calcium aluminum nitride Ca₃Al₃N₅ (space group P-1), (010) facet
functional: r2SCAN
surface energy γ: 1.49 J m-2

CsAsF₄ (cesium tetrafluoroarsenate(III)) (space group P2₁), (11-2) facet
functional: r2SCAN
surface energy γ: 0.13 J m-2

potassium aluminum titanium oxide KAlTiO₄ (space group P31c), (11-20) facet
functional: r2SCAN
surface energy γ: 1.15 J m-2

RbClO4 (space group Pnma), (001) surface
functional: r²SCAN+rVV10
surface energy γ: 0.22 J m-2

NbSn (space group P63/mmc), (20-21) surface
functional: r2SCAN
remark: perhaps lowered by a distortion
surface energy γ: 0.87 J m-2

copper magnesium indium sulfide Cu₂MgIn₂S₅ (space group Cm), (100) facet
functional: r2SCAN
remark: may be polar
surface energy γ: 0.67 J m-2

indium molybdenum oxide InMo₄O₆ (space group P4/mbm), (310) facet
functional: r2SCAN
surface energy γ: 1.42 J m-2

V₅Ge₃C (space group P6₃/mcm), (21-32) facet
functional: r2SCAN
surface energy γ: 2.01 J m-2

ternary skutterudite Ge3Ir2Se3 (space group R-3), (10-11) surface
functional: r2SCAN
remark: may be polar
surface energy γ: 0.99 J m-2

tantalum zinc nitride Ta₃Zn₃N (space group Fd-3m), (110) facet
functional: r2SCAN
surface energy γ: 2.41 J m-2

cadmium beryllium sulfide CdBeS₂ (space group Pna2₁), (110) facet
functional: r2SCAN
surface energy γ: 0.48 J m-2

Zr₆ON (space group P-31c), (11-22) facet
functional: r2SCAN
surface energy γ: 1.76 J m-2

magnesium zinc telluride Mg₃ZnTe₄ (space group P-43m), (210) facet
functional: r²SCAN+rVV10
surface energy γ: 0.57 J m-2

Mn-Co-Os compound Mn₆CoOs (space group Cmmm), (001) facet
functional: r2SCAN
surface energy γ: 2.18 J m-2

Zr₇O₁₁N₂ (space group P1), (12-1) facet
functional: r2SCAN
surface energy γ: 1.22 J m-2

In₂ZnSiN₄ (space group I-42m), (102) facet
functional: r2SCAN
surface energy γ: 1.79 J m-2